DFT results

* CsLaPo<sub>2</sub> in R-3m: r²SCAN shifted to the HSE06 gap with spin–orbit coupling calculated onset above band gap 0.66 eV, onset of direct absorption at 10 per μm 2.13 eV, direct absorption at 589 nm 9.2 per μm, efficiency of an ideal solar cell 0.5 μm thick by direct absorption 14.3 %
* C<sub>12</sub>H<sub>15</sub>ClN<sub>4</sub>O<sub>3</sub> in P-1: r²SCAN+rVV10 shifted to the HSE06 gap calculated onset above band gap 0.00 eV, onset of direct absorption at 10 per μm 2.66 eV, direct absorption at 589 nm 0.00 per μm, efficiency of an ideal solar cell 0.5 μm thick by direct absorption 8.6 %
* NiPd3S4 in P42/m: r²SCAN shifted to the HSE06 gap calculated onset above band gap 0.36 eV, onset of direct absorption at 10 per μm 1.77 eV, direct absorption at 589 nm 30 per μm, efficiency of an ideal solar cell 0.5 μm thick by direct absorption 22.3 %
* K<sub>2</sub>DyTmSe<sub>4</sub> in P2/m: r²SCAN+rVV10 shifted to the HSE06 gap (remark: 4f levels left out) calculated onset above band gap 0.83 eV, onset of direct absorption at 10 per μm 3.65 eV, direct absorption at 589 nm 0.00 per μm, efficiency of an ideal solar cell 0.5 μm thick by direct absorption 1.0 %
* RbPo in Pbam: r²SCAN+rVV10 shifted to the HSE06 gap calculated onset above band gap 0.49 eV, onset of direct absorption at 10 per μm 1.79 eV, efficiency of an ideal solar cell 0.5 μm thick by direct absorption 19.4 %
* Mn2FeGaO6 in P1: r²SCAN+U shifted to the HSE06 gap calculated onset above band gap 0.04 eV, onset of direct absorption at 10 per μm 2.55 eV, direct absorption at 589 nm 4.0 per μm, efficiency of an ideal solar cell 0.5 μm thick by direct absorption 25.5 %
* Sr<sub>2</sub>EuTe<sub>3</sub> in P-3m1: r²SCAN+rVV10 shifted to the HSE06 gap calculated onset above band gap 0.27 eV, onset of direct absorption at 10 per μm 1.94 eV, direct absorption at 589 nm 11 per μm, efficiency of an ideal solar cell 0.5 μm thick by direct absorption 21.1 %
* Sc<sub>2</sub>Ni<sub>2</sub>BiSb in Pm: r²SCAN shifted to the HSE06 gap calculated onset above band gap 0.92 eV, onset of direct absorption at 10 per μm 1.31 eV, direct absorption at 589 nm 45 per μm, efficiency of an ideal solar cell 0.5 μm thick by direct absorption 3.0 %
* K<sub>2</sub>TlUSe<sub>4</sub> in P2/m: r²SCAN+rVV10 shifted to the HSE06 gap calculated onset above band gap 0.11 eV, onset of direct absorption at 10 per μm 2.14 eV, direct absorption at 589 nm 7.4 per μm, efficiency of an ideal solar cell 0.5 μm thick by direct absorption 29.6 %
* UCa3P4 in P2/c, no. 13: r²SCAN shifted to the HSE06 gap with spin–orbit coupling calculated onset above band gap 0.08 eV, onset of direct absorption at 10 per μm 1.58 eV, direct absorption at 589 nm 25 per μm, efficiency of an ideal solar cell 0.5 μm thick by direct absorption 30.3 %
* Sn<sub>4</sub>TeSe<sub>3</sub> in Pm: r²SCAN+rVV10 shifted to the HSE06 gap calculated onset above band gap 0.40 eV, onset of direct absorption at 10 per μm 1.69 eV, direct absorption at 589 nm 40 per μm, efficiency of an ideal solar cell 0.5 μm thick by direct absorption 19.5 %
* ZnTi<sub>2</sub>(PO<sub>4</sub>)<sub>3</sub> in R-3c: r²SCAN+U shifted to the HSE06 gap calculated onset above band gap 0.01 eV, onset of direct absorption at 10 per μm 0.52 eV, direct absorption at 589 nm 0.00 per μm, efficiency of an ideal solar cell 0.5 μm thick by direct absorption 3.9 %
* Li<sub>2</sub>PbGeSe<sub>2</sub>S<sub>2</sub> in C2: r²SCAN shifted to the HSE06 gap calculated onset above band gap 0.27 eV, onset of direct absorption at 10 per μm 3.03 eV, direct absorption at 589 nm 0.00 per μm, efficiency of an ideal solar cell 0.5 μm thick by direct absorption 6.5 %
* AuScS<sub>2</sub> in C2/m: r²SCAN shifted to the HSE06 gap calculated onset above band gap 0.51 eV, onset of direct absorption at 10 per μm 2.53 eV, direct absorption at 589 nm 0.022 per μm, efficiency of an ideal solar cell 0.5 μm thick by direct absorption 12.5 %
* BaSrSn in Pnma: r²SCAN shifted to the HSE06 gap calculated onset above band gap 0.03 eV, onset of direct absorption at 10 per μm 1.36 eV, direct absorption at 589 nm 49 per μm, efficiency of an ideal solar cell 0.5 μm thick by direct absorption 12.0 %
* Rb2TeS4 in C2/m: r²SCAN+rVV10 shifted to the HSE06 gap calculated onset above band gap 0.10 eV, onset of direct absorption at 10 per μm 2.64 eV, direct absorption at 589 nm 0.00 per μm, efficiency of an ideal solar cell 0.5 μm thick by direct absorption 12.4 %